crystal; symmetry; case; method; remark; result
CaNbB₄; -; film, in (112̄0) orientation,, roughly 8 Å in thickness, outermost Ca sites occupied by Mg; DFT (PBEsol); -; "average nearest-neighbor distance 1.978 angstrom; height difference Δz between the highest and lowest atoms 6.704 angstrom; first-neighbor distance from a substitutional site to the film's host atoms 2.783 angstrom"
cubic W₃Ir; Pm3̄n; -; DFT (r2SCAN); -; atomic volume 15.6 Å³ per atom
cubic BaW₄O₁₂; Im3̄m; -; GAM; -; N(E) within ~0.4 eV of E_F 0.174 states/eV per atom
orthorhombic YMoO₃ (001) surface; Pnma; film thickness 10.4 Å; DFT (r2SCAN); not the ground state; magnetic moment 0.60 Bohr magnetons per atom